Formula & Symmetry & Functional & Remark & Electron effective mass m* [m_0] \\
\hline
Hf$_{2}$PtS$_{10}$Sn$_{2}$ & No. 164 & TM & - & 0.62 \\
CaO$_{3}$Sr$_{2}$ & No. 164 & PBEsol & - & 0.51 \\
CaLi$_{2}$Si & No. 216 & PBEsol & doubtful: the gap is so narrow that the bands may be inverted & 0.36 \\
AsCuO$_{4}$ & No. 82 & PBEsol & - & 2.86 \\